amorphous InGaZnO4, Zn atom (bonded to 5 O; 2.40 Å from the defect) at an O vacancy holding two H (charge +2; as one H on metal and a hydroxyl; the missing O was bonded to 1 In and 2 Ga; nearest metals Ga at 1.9 Å, Ga at 2.1 Å, In at 2.3 Å, Zn at 2.9 Å and Zn at 3.1 Å) by HSE06 on r2SCAN geometries (remark: such values missed their lab check; a learned potential made the glass; includes a lasting rearrangement of the glass) → ⁶⁷Zn quadrupolar coupling constant C_Q -17.6 MHz